At the r2SCAN+rVV10 level, InLa2Te (Pmmm, orthorhombic) shows a resistivity times mean free path along worst axis of 32.5 ×10⁻¹⁶ Ω m².